Calculated properties

| crystal | space group | method | remark | result |
|---|---|---|---|---|
| TiTaSiGe | Pmmm | PET-OMat-S (machine-learned potential) | without LO-TO splitting | maximum zone-center phonon frequency (no LO-TO splitting) 354 cm^-1 |
| 2H-WTe2 | P63/mmc | rev-vdW-DF2 | - | lowest optical phonon frequency at Γ (imaginary shown as negative) 22.82 cm^-1 |